Calculated properties

non-crystalline Na₂Si₂O₅, one H2 molecule, at one cell's bottleneck, in a ring of 3 Na, 3 Si and 6 O atoms, centred 0.63 Å from the nearest atom of the undisturbed glass, closest contact H to O 1.94 Å, at the transition state
functional: r²SCAN+rVV10
remark: a learned potential made the glass; bonds of the glass change; the top is approximate, as no saddle converged
harmonic wavenumber of the guest with the glass held still (highest mode): 4230 cm-1
harmonic wavenumber of the guest with the glass held still (2nd highest mode): 820 cm-1
harmonic wavenumber of the guest with the glass held still (3rd highest mode): 660 cm-1
harmonic wavenumber of the guest with the glass held still (4th highest mode): 560 cm-1
harmonic wavenumber of the guest with the glass held still (5th highest mode): 410 cm-1

monoclinic ZrO2 [P21/c], Ge on Zr's site, neutral, 1e20 defects/cm³
functional: r²SCAN + T-matrix and Boltzmann transport
remark: this method missed its lab check; the host's anharmonic force constants fit less well than usual
mean phonon-defect scattering rate (1.5 THz): 1.3 ns⁻¹
mean phonon-defect scattering rate (2 THz): 4.6 ns⁻¹
mean phonon-defect scattering rate (3 THz): 62 ns⁻¹
mean phonon-defect scattering rate (4 THz): 85 ns⁻¹
mean phonon-defect scattering rate (6 THz): 79 ns⁻¹
mean phonon-defect scattering rate (8 THz): 120 ns⁻¹